First-principles data

DFT (r2SCAN) gives Gd2Fe3Ni7(1 0 -3) surface (P2/m) a surface energy γ of 2.0 J/m².
hybrid DFT (HSE06) gives MnCl2 (Fd-3m) (temperature: 300) (remark: without scattering by spins) a lattice thermal conductivity along the most conductive direction at 300 K from the Boltzmann transport equation with HSE06 of 2.19 W/m·K, a Tr(κ_L)/3 of the isotope-pure crystal at 300 K from the phonon Boltzmann equation with HSE06 of 2.20 W/m·K, a lattice contribution to the a-axis thermal conductivity at 300 K (HSE06 + BTE) of 2.19 W/m·K, a lattice thermal conductivity κ_b at 300 K from HSE06 BTE calculations of 2.19 W/m·K and a lattice thermal conductivity along the c axis at 300 K (BTE, HSE06) of 2.19 W/m·K.
DFT (r2SCAN) gives YTcRu(1 0 1) surface (Imma) a vacuum work function of 2.6 eV.
DFT (r2SCAN) predicts that BaEuF4 (I41/amd) has a bulk modulus K of 68 GPa.
DFT (r2SCAN) predicts that BaCa8Pd (P-31m) has a minimum principal-axis plasma energy ħω_p,min of 2.39 eV, a ratio of the second-largest to the largest principal plasma energy of 0.93, an integrated solar absorptance A_sol of an optically flat surface of 30 %, a daylight transmittance at a film thickness of 10 nm of 60 %, a −ε_1/ε_2 at 633 nm of 1.63 and an optical reflectivity at a wavelength of 633 nm of 74 %.
DFT (r2SCAN) gives Sc2TcAl (Fm-3m) a modulus of rigidity (G) of 49 GPa and a modulus of elasticity in tension of 128 GPa.
hybrid DFT (HSE06) gives CsInTe2 (I-4m2) (carriers: both) a smallest HSE06-calculated vertical energy distance from the hole band to the next band near the VB edge of 0.16 eV.
r2SCAN+rVV10 predicts that the (20-21) surface of YRu3B2 (P6/mmm) has a vacuum work function of 4.0 eV.
DFT (r2SCAN) gives BAsO3 (Pa-3) a net magnetic moment μ of 0.0 μB/atom.
linear response in r2SCAN predicts that In2AsSe (P4/mmm) has a λ_e-ph of 0.38.
DFT (r2SCAN) gives ZnSnTeO6 (P42nm) a calculated density of 6.59 g/cc, a formation energy with respect to competing phases of -22 meV/atom and an E_coh per atom of 4.15 eV atom⁻¹.
DFT (r2SCAN) gives AgZnIn4(2 1 1) surface (P4/nbm) a surface energy γ of 0.5 J/m².